1. Ni₂Pt₂CoMn (110) in P2/m, film thickness 13.7 Å: DFT (LDA) net spin moment 1.17 μB per atom
2. In₄Ir₅Fe (101) in P4/mmm, film thickness 11.9 Å: DFT-PBEsol net spin moment 0.34 μB per atom
3. PdNi5 in P-62m, (10-10) surface, 15.1 Å film: DFT-PBEsol net spin moment 0.62 μB per atom
4. orthorhombic barium vanadium trisulfide (110), film thickness 23.0 Å: HISS net spin moment 0.20 μB per atom
5. Co3Ni2Ag in P-6m2, (11-20) surface, 6.4 Å film: DFT-PBEsol net spin moment 1.10 μB per atom
6. sodium iron trifluoride (NaFeF₃) in Pnma, (100) slab, film thickness 8.5 Å: DFT-PBEsol net spin moment 0.80 μB per atom
7. Ga₃NiCo₂ (110) in P4/mmm, film thickness 3.9 Å: DFT-HSE06 net spin moment 0.56 μB per atom
8. TlCoBiCl6 in P312, (11-20) surface, 10.0 Å film: HISS net spin moment 0.33 μB per atom
9. scheelite-type dysprosium orthovanadate: r2SCAN+SOC net spin moment 0.83 μB per atom
10. VSe₅ in Cmcm, 2D sheet, 1-layer: r2SCAN+SOC net spin moment 0.17 μB per atom
11. UAu2 in P6/mmm: DFT-PBEsol (remark: not the ground state) net spin moment 0.73 μB per atom
12. InTi₃ in Fm-3m: v2-sregTM net spin moment 0.51 μB per atom